DFT results

rev-vdW-DF2 run on divacancy formed by removing two neighbouring Te atoms from the same plane of a free-standing 2H-MoTe₂ monolayer (remark: not checked against measurements) finished: binding energy (positive if they attract) (between neutral defects) = 0.18 eV
LAK on r²SCAN geometries run on a-InGaZnO₄ obtained at a quenching rate of 3 K ps⁻¹, O atom (neighbours Ga at 1.81 Å (which has 4 O), Ga at 1.89 Å (6 O), In at 2.22 Å (6 O); 2.7 Å from the defect) at interstitial H (charge -1; as H on metal; nearest metals Zn at 1.6 Å, Ga at 2.0 Å, Zn at 2.2 Å, Zn at 2.8 Å and Ga at 2.9 Å) (remark: such values missed their lab check; a learned potential made the glass; usually not the lowest form at this charge) finished: quadrupole coupling C_Q of ¹⁷O = 5.28 MHz, field-gradient asymmetry η = 0.89
r²SCAN+rVV10 run on non-crystalline Si₄O₅N₂, one HF molecule, at one cell's lowest site, centred 2.6 Å from the nearest atom of the undisturbed glass, closest contact H to N 1.62 Å, at rest (remark: a learned potential made the glass; for the intact gas, which may also react with the glass) finished: Bader charge of the molecule = -0.09 e, bond length in the molecule = 0.990 Å, largest displacement of an atom of the glass = 0.14 Å, strain energy of the glass = 0.13 eV
PBEsol + Landauer transport run on Si in place of Ti at the (011) twin boundary in C54-phase TiSi₂, 3.53 solute atoms per nm², with a the shortest axis and c the longest (remark: the same calculation in r2SCAN missed its lab check on pure metals' clean boundaries; may not be converged) finished: specific resistance added to the clean boundary's = 0.831 fΩ m², specific resistance = 1.61 fΩ m², mean electron reflection probability = 49.7 %, Landauer conductance per area = 0.3077 ×10¹⁵ S/m²